DFT results

| Crystal | Symmetry | System | Method | Remark | Isotropic hyperfine interaction with the oxygen-17 nucleus [MHz] | Oxygen-17 anisotropic hyperfine constant b, defined by A∥ = a + 2b [MHz] | ¹⁷O quadrupole coupling constant [MHz] | net unpaired spin inside the atomic Voronoi polyhedron [electrons] |
|---|---|---|---|---|---|---|---|---|
| quartz (silica) | P3₂21, trigonal | Vac_O-Zr_Si associate, charge +1, spin 1/2, about C1 symmetry, nucleus: O with 1 Si at 1.63 Å and 1 Zr at 1.89 Å, 4.57 Å from the atom with the most spin | DD-PBE0 on HSE06 geometries | this charge is never the stable one | -1.22 | -1.91 | -2.85 | 0.010 |